crystal  symmetry  theory  result
Ce₂NBi  P4/nmm  DFT-HSE06  volume per atom 25.9 Å3/atom
TaNb2Au6In3  Cmmm  DFT-PBEsol  E<sub>f</sub> -0.14 eV/atom